| crystal | symmetry | system | method | remark | result |
|---|---|---|---|---|---|
| CaZrF6 | Cmme | - | HSE06+BSE | - | binding energy Eb of the lowest-energy direct exciton 2.272 eV; energy of the first bright exciton 6.820 eV; real part of the complex refractive index at 589 nm with excitonic effects 1.629 |
| B2PAs | I-42d | -4.5% uniaxial strain along [110] | r2SCAN+D3(BJ) | doubtful | ε(0) 9.3 |
| EuAg4Sb2 | R-3m | - | GGA-PBEsol | - | formation enthalpy -0.34 eV atom⁻¹ |
| Na3Ag3Sb2 | R-3m | - | GGA-PBEsol | - | C44 11.82 GPa; VRH Poisson's ratio 0.296; polycrystalline P-wave velocity 3.034 km s⁻¹; polycrystalline transverse sound velocity 1.634 km s⁻¹; elastic-constant Debye temperature TD 185.8 K |
| TaW2CN2 | Cm | - | HSE | - | computed band-gap energy 0.00 eV |
| CsK3Au2BiSb | Pm | - | r2SCAN+D4 | - | atomic volume 36.4 Å3/atom |
| Hg3Zn2Se2Te3 | Imm2 | - | Stillinger-Weber (force field) | - | atomic volume 28.9 Å3/atom |
| Hf2TiNi | P4mm | - | r²SCAN | doubtful | room-temperature resistivity 93.0 μΩ·cm |
| Rb6OTe2 | Fm-3m | - | GGA-PBEsol | - | electron effective mass m* 0.25 m_e |
| Zn4SSe3 | I-42m | +2% uniaxial strain along [001], other dimensions held | GGA-PBEsol | - | strain energy per atom 2.463 meV per atom; uniaxial stress (+ tensile, − compressive) 1.820 GPa |
| Al5In3 | Amm2 | - | rev-vdW-DF2 | - | density of states within about 0.4 eV of the Fermi energy 0.437 states/eV per atom |
| NaK2F3 | I4/mmm | - | RPA@r2SCAN | - | formation enthalpy -2.89 eV atom⁻¹ |
| Lu3FeSb | Pm-3m | - | GGA-PBEsol | - | crystallographic density Dx 9.776 g/cm3; lattice constant a 4.923 Å; Lu-site bond distance averaged over the first neighbor shell 2.462 Å |
| VPdS2 | R-3m | - | GGA-PBEsol | - | wavenumber of the lowest-lying optical phonon at the Brillouin zone centre (negative if imaginary) 99.00 cm⁻¹; 300 K lattice-scattering resistivity in the basal plane 12.97 μΩ·cm; phonon-induced electrical resistivity in the c direction at room temperature 70.04 μΩ·cm; λ 0.190; electronic MFP λe (T = 300 K) 13.55 nm |
| Na3PS4 | Pmn21 | - | GGA-PBEsol | - | formation enthalpy -0.85 eV atom⁻¹ |
| BiAlTe3 | P21/m | - | GGA-PBEsol | without LO-TO splitting | maximum zone-center phonon frequency (no LO-TO splitting) 381 cm⁻¹ |
| Sr4Sb2O | I4mm | - | PBEsol+D3 | doubtful | electron effective mass m* 0.18 m_e |
| SrCu2GeP | I4mm | with the lattice vectors of SrPd2GeP | r²SCAN | - | ρ0λ along c 20.11 10⁻¹⁶ Ω m² |
| Pt4GaGe | P4/mmm | - | HSE12s+SOC | - | atomic volume 16.2 Å3/atom |
| LuCoIn5 | P4/mmm | - | HSE | - | wavenumber of the lowest-lying optical phonon at the Brillouin zone centre (negative if imaginary) 71.61 cm⁻¹ |
| Ta3W4Ti | Pmm2 | - | HSE | - | density of states within about 0.2 eV of the Fermi energy 0.706 states/eV per atom |
| MgGeTe2 | R-3m | - | r2SCAN-L | doubtful | electron effective mass m* 0.21 m_e |
| BaZnAl3 | I4mm | - | r²SCAN | - | formation enthalpy -0.29 eV atom⁻¹ |
| Pt2InF8 | C2/m | +3% biaxial strain in (010), no Poisson relaxation | r²SCAN | - | density of states within about 0.4 eV of the Fermi energy 0.213 states/eV per atom |